Formula & System & Method & Remark & Ru–O distance of the forming or breaking bond in the activated complex [Å] & O–Ti distance of the forming or breaking bond in the activated complex [Å] \\
\hline
pristine TiN(100) & reaction RuO4 → RuO3* + O* at a full inhibitor layer of CF3COOH (bound by CF3COOH → C2O2F3* + ½ H2; 5.6 per nm²), surface cell area 1.78 nm² & r²SCAN+rVV10 & other bonds change too; the inhibitors move aside, over an unknown barrier & 2.67 & 1.65 \\